crystal, symmetry, method, result
rhombohedral La7SbBr12, R-3, r²SCAN+rVV10, n(La 5d) per atom summed over filled states 1.9; occupied La 5d band center relative to the Fermi level -3.29 eV; n(La 4f) per atom summed over filled states 0.2; occupied La 4f band center relative to the Fermi level -2.95 eV; n(Sb 5s) per atom summed over filled states 1.3; occupied Sb 5s band center relative to the Fermi level -9.49 eV
rhombohedral Pu3ULi4Se8, R-3m, r²SCAN, n(U 6d) per atom summed over filled states 2.1; n(U 5f) per atom summed over filled states 3.1; n(Pu 6d) per atom summed over filled states 2.0; n(Pu 5f) per atom summed over filled states 5.3; n(Se 4p) per atom summed over filled states 4.7